{"compound": "Mo6Co5Si7 (molybdenum cobalt silicide)", "space_group": "C2/m, monoclinic", "method": "r²SCAN", "bulk modulus B [GPa]": 270}
{"compound": "W2Fe6C (tungsten iron carbide)", "space_group": "Pmmm, orthorhombic", "system": "transition: Curie", "method": "r2SCAN linear response", "Curie temperature T_C in the mean-field approximation (linear-response method) [K]": 1895, "linear-response Curie–Weiss temperature Θ_CW [K]": 1866, "energy width of the spin-wave dispersion from a linear-response (LR) calculation [meV]": 701, "linear-response spin-wave stiffness constant [meV Å²]": 518}
{"compound": "FeB3 (iron boride)", "space_group": "C2/m, monoclinic", "method": "r²SCAN", "atomic volume [A^3/atom]": 7.8}
{"compound": "BaIrGa intermetallic", "space_group": "P4/nmm, tetragonal", "method": "r2SCAN+rVV10", "net spin moment [μB per atom]": 0.00}
{"compound": "ScAsS", "space_group": "Cmcm", "method": "r²SCAN", "calculated band-gap energy [eV]": 0.00}
{"compound": "CuMgGe3N5", "space_group": "P21/c", "method": "r2SCAN+rVV10", "ΔE_f [eV/atom]": -0.38}
{"compound": "Cu2RuWO6 (copper ruthenium tungsten oxide)", "space_group": "P-1, triclinic", "method": "r²SCAN", "calculated density [g/cm3]": 6.97, "energy relative to the most stable decomposition products [meV atom⁻¹]": 68, "crystal binding energy relative to isolated atoms [eV/atom]": 5.28}
{"compound": "silver indium sulfide (AgInS2)", "space_group": "P3m1, trigonal", "method": "r²SCAN", "net spin moment [μB per atom]": 0.00}
{"compound": "FePdAs3Se", "space_group": "P21", "method": "GGA-PBEsol", "shear elastic modulus [GPa]": 57, "elastic modulus (E) [GPa]": 150}
{"compound": "Ge3As2Se3", "space_group": "R-3m, rhombohedral", "system": "nonmagnetic calculation", "method": "r2SCAN+rVV10", "calculated density [g/cm3]": 5.45, "crystal binding energy relative to isolated atoms [eV/atom]": 3.48, "density of states at the Fermi level [per eV per atom]": 0.035}
{"compound": "Nb3Cr2In", "space_group": "Pmma", "method": "r²SCAN", "max. atomic moment [Bohr magnetons]": 2.36, "saturation magnetisation μ_0M_s [T]": 0.00, "Fermi-level spin polarization magnitude [%]": 0.00}
{"compound": "Ta13Ge2 (tantalum germanide)", "space_group": "P4_2/m, tetragonal", "system": "nonmagnetic calculation", "method": "r²SCAN", "ΔE_f [eV/atom]": -0.13}
{"compound": "Co6CuP4", "space_group": "P-6m2", "method": "r²SCAN", "max. atomic moment [Bohr magnetons]": 0.56, "saturation magnetisation μ_0M_s [T]": 0.00, "Fermi-level spin polarization magnitude [%]": 0.00, "FM stabilisation energy against the most favourable competing order [meV per magnetic atom]": -6}
{"compound": "LaCoInO5 (lanthanum cobalt indium oxide)", "space_group": "Pbam, orthorhombic", "method": "r2SCAN+U", "atomic volume [A^3/atom]": 13.0}
{"compound": "VMoCoAgZnSi", "space_group": "P-1, triclinic", "method": "r²SCAN", "energy relative to the most stable decomposition products [meV atom⁻¹]": 103}
{"compound": "Fe3Ga2Ge (iron gallium germanide)", "space_group": "P6/mmm, hexagonal", "method": "r²SCAN", "remark": "the magnetic order is undecided", "max. atomic moment [Bohr magnetons]": 2.16, "saturation magnetisation μ_0M_s [T]": 0.77, "Fermi-level spin polarization magnitude [%]": 6, "FM stabilisation energy against the most favourable competing order [meV per magnetic atom]": 0.0}
{"compound": "BaAl2Ge (barium aluminum germanide)", "space_group": "C2/m, monoclinic", "method": "r²SCAN", "atomic volume [A^3/atom]": 25.4}
{"compound": "NaFePd6 intermetallic", "space_group": "Fm-3m, cubic", "method": "r²SCAN", "bulk modulus B [GPa]": 148}
{"compound": "FeSc2TaS6 (iron scandium tantalum sulfide)", "space_group": "F222, orthorhombic", "method": "r2SCAN+rVV10", "ΔE_f [eV/atom]": -1.48}
{"compound": "BiNbReO6", "space_group": "P21/c", "method": "HSE", "net spin moment [μB per atom]": 0.00}
{"compound": "Th2AsS", "space_group": "R-3m, rhombohedral", "method": "r²SCAN", "net spin moment [μB per atom]": 0.00}
{"compound": "ZrOs3", "space_group": "Pm-3m", "method": "r²SCAN", "bulk modulus B [GPa]": 295}
{"compound": "Ca2CrOsO6 (calcium chromium osmium oxide)", "space_group": "P2_1/c, monoclinic", "method": "r2SCAN+U", "shear elastic modulus [GPa]": 97, "elastic modulus (E) [GPa]": 248}
{"compound": "Cu2Cd3O5 (copper cadmium oxide)", "space_group": "P2_1/c, monoclinic", "method": "r2SCAN+U", "bulk modulus B [GPa]": 147}
{"compound": "MgReO3", "space_group": "R3c", "method": "r²SCAN", "atomic volume [A^3/atom]": 10.7}
{"compound": "BaSrIn4", "space_group": "P-6m2", "method": "r²SCAN", "ΔE_f [eV/atom]": -0.63}
{"compound": "Ti6IrCu intermetallic", "space_group": "Fm-3m, cubic", "system": "nonmagnetic calculation", "method": "r²SCAN", "calculated density [g/cm3]": 7.16, "crystal binding energy relative to isolated atoms [eV/atom]": 5.10, "density of states at the Fermi level [per eV per atom]": 1.339}
{"compound": "Bi2SiTe5", "space_group": "R-3m, rhombohedral", "method": "r2SCAN+rVV10", "energy relative to the most stable decomposition products [meV atom⁻¹]": 147, "crystal binding energy relative to isolated atoms [eV/atom]": 2.88}
{"compound": "tetragonal silver iodide", "system": "nonmagnetic calculation", "method": "r2SCAN+rVV10", "calculated band-gap energy [eV]": 1.72, "experiment": "AgI (phase not stated): band gap 2.8 eV (298 K)"}
{"compound": "AlSeF7", "space_group": "P1, triclinic", "method": "r²SCAN", "calculated density [g/cm3]": 2.95, "energy relative to the most stable decomposition products [meV atom⁻¹]": 42, "crystal binding energy relative to isolated atoms [eV/atom]": 4.04}
{"compound": "LuVO3", "space_group": "Pnma", "method": "r2SCANh", "calculated density [g/cm3]": 8.37, "energy relative to the most stable decomposition products [meV atom⁻¹]": -25}
{"compound": "NaCa3Mn4Te8", "space_group": "R-3m", "method": "r²SCAN", "calculated density [g/cm3]": 5.08, "energy relative to the most stable decomposition products [meV atom⁻¹]": 83, "crystal binding energy relative to isolated atoms [eV/atom]": 3.46, "density of states at the Fermi level [per eV per atom]": 0.23}